Calculated properties

cubic BN (F-43m) with C on 3.12% of the B sites (2.7×10²¹ cm⁻³), periodic array of neutral dopants, at the undoped r2SCAN lattice, site symmetry 3m, no spin-orbit coupling; TASK on r2SCAN geometries (remark: not checked against measurements); spin magnetic moment per dopant atom 1 μB; C local moment 0.48 μB; contribution of C's neighbours to the magnetic moment 0.09 μB
C-doped AlSb (F-43m, 2.7×10²⁰ cm⁻³, 1.56% of Al sites substituted), neutral dopants in a periodic supercell, lattice constants fixed at the undoped r2SCAN+rVV10 values, without SOC; TASK on r2SCAN geometries (remark: not checked against measurements); spin magnetic moment per dopant atom 0.87 μB; C local moment 0.12 μB; contribution of C's neighbours to the magnetic moment 0.27 μB